An oxygen substitutional on sulfur (O_S) in rhombohedral AuGaS2 (gold gallium sulfide) in No. 166 (1-in-14 replacement) was studied in GGA-PBEsol, where its substitution energy equals -0.9 eV. A scandium substitutional on yttrium (Sc_Y) in tetragonal CaYRh4Ge4 (calcium yttrium rhodium germanide) in No. 123 (1-in-4 replacement) was studied in GGA-PBEsol, where its substitution energy equals 0.7 eV. Within GGA-PBEsol, a germanium substitutional on carbon (Ge_C) (next to 1 Ti and 3 W) in trigonal WTiSiC3 in No. 156 (1-in-12 replacement) is found to have a substitution energy of 1.3 eV. A gold substitutional on mercury (Au_Hg) (site 1 of 2) in tetragonal ordered HgGe0.5Si0.5As2 in No. 82 (1-in-8 replacement) was studied in PET-OMAD-S+D3(BJ) (machine-learned potential), where its substitution energy equals 0.2 eV.